Simulation summary

Co diffusion along the Σ13 (320)[001] symmetric tilt grain boundary in fcc Cu / r2SCAN (remark: this method missed its lab check) / energy of the substitutional Co above the most stable state of Co there 0.00 eV / energy of the pair of substitutional Co and a vacancy on Cu sites above the most stable state of Co there 0.24 eV / energy of the Co interstitial or interstitialcy above the most stable state of Co there 0.30 eV